Calculated properties

According to DFT (r2SCAN), the (100) surface of Cd5SSe4 (space group I-4) (19.1 Å slab) has an EA of 5.01 eV.

At the DFT (r2SCAN) level, the (010) surface of Mg2Cd2ZnS5 (space group Cm) (6.0 Å slab) shows an EA of 3.38 eV.

At the r2SCAN+D3(BJ) level, a free-standing 2D crystal of ZrSnS3Se (space group Pmn2_1) (5 ML) (remark: doubtful) shows an EA of 6.17 eV.

According to HSE12s, the (11-20) surface of SrMg2P2 (space group P-3m1) (10.7 Å film) has an EA of 2.66 eV.

At the DFT (r2SCAN) level, a (11-20) slab of Mg2PbS3 (around 8 Å in thickness, indices relative to the ordered structure's axes) shows an EA of 3.07 eV.

According to HSE12s, a (100) film of Rb2PBr5 (about 12 Å thick (on the ordered crystal's own axes), with Cl for the outermost Br) has an EA of 3.01 eV.

At the hybrid DFT (HSE06) level, the (100) surface of BeAg2SnTe4 (space group I-42m) (15.1 Å film) shows an EA of 4.36 eV.

According to hybrid DFT (HSE06), the (11-20) surface of CsSnSb (space group P63mc) (6.7 Å film) has an EA of 2.05 eV.

According to DFT (LDA), a free-standing 2D crystal of In2Sb2Se3Te3 (space group C2/m) (2 ML) has an EA of 4.97 eV.

According to sX-LDA, a free-standing 2D crystal of ytterbium oxybromide (space group P4/nmm) (3 ML) (remark: 4f levels left out) has an EA of 2.65 eV.

According to r2SCAN+D3(BJ), the (010) surface of Hg3STe2 (space group Cmc2_1) (11.5 Å slab) has an EA of 4.57 eV.

At the HISS level, the (100) surface of BaMg2O3 (space group Immm) (5.3 Å slab) shows an EA of 1.63 eV.

According to HSE12, the (10-10) surface of CsKNa2Te2 (space group P-3m1) (9.3 Å slab) has an EA of 2.22 eV.

At the HISS+SOC level, the (100) surface of BaPdO3 (space group C2/m) (9.7 Å slab) shows an EA of 1.52 eV.

According to DFT-PBEsol, the (11-20) surface of MgTiN2 (space group R-3m) (4.5 Å slab) has an EA of 3.90 eV.

At the HSE06+D3 level, a free-standing 2D crystal of Li2PdBr6 (space group P-31m) (2 ML) shows an EA of 5.57 eV.

At the DFT (r2SCAN) level, the (11-20) surface of Sc4C2SSe (space group P-6m2) (3.4 Å slab) shows an EA of 2.79 eV.

According to optB88-vdW, the (11-20) surface of In2Al3P5 (space group R3m) (6.0 Å slab) has an EA of 4.97 eV.

At the rev-vdW-DF2 level, the (11-20) surface of Sc2CS (space group P6_3/mmc) (3.4 Å slab) shows an EA of 3.13 eV.

At the hybrid DFT (HSE06) level, the (100) surface of KEuPdO3 (space group C2/m) (18.9 Å film) shows an EA of 2.14 eV.

According to DFT (r2SCAN), the (001) surface of TiRuO3 (space group P2_1/m) (13.4 Å slab) has an EA of 4.62 eV.

At the TASK level, the (010) surface of Sr2MgSb2 (space group Cmc21) (8.8 Å film) shows an EA of 1.05 eV.

At the DFT (r2SCAN) level, a sheet of CoBr2 (space group P-3m1) (4 layers) shows an EA of 5.15 eV.

According to DFT (r2SCAN), the (100) surface of AgCd2GaS4 (space group I-42m) (14.4 Å film) has an EA of 5.02 eV.

According to hybrid DFT (HSE06), the (100) surface of orthorhombic perovskite cadmium metastannate (11.2 Å slab) has an EA of 4.81 eV.

In experiments on BaO (Fm-3m), the electron affinity is 1 eV (single crystal, approximate value, optical). At the DFT-PBEsol level, the (10-10) surface of B8 barium oxide (6.5 Å slab) shows an EA of 0.86 eV.

According to HSE06+D3, a free-standing 2D crystal of Sn2SSe3 (space group Cm) (2 ML) (remark: doubtful) has an EA of 4.98 eV.

At the vdW-DF3-opt2 level, the (100) surface of RbCuO2 (space group Cmcm) (9.7 Å slab) shows an EA of 2.96 eV.

At the DFT (r2SCAN) level, the (010) surface of α-Li2IrO3 (space group C2/m) (12.6 Å film) shows an EA of 5.29 eV.

At the DFT-PBEsol level, the (010) surface of TlInTiF6 (space group Cm) (9.1 Å slab) shows an EA of 3.99 eV.

At the DFT (r2SCAN) level, the (100) surface of Na2Fe2OSe2 (space group I4/mmm) (4.0 Å slab) shows an EA of 3.41 eV.

At the r2SCAN+rVV10 level, the (100) surface of MgZnSe2 (space group Pna2_1) (10.6 Å slab) shows an EA of 3.44 eV.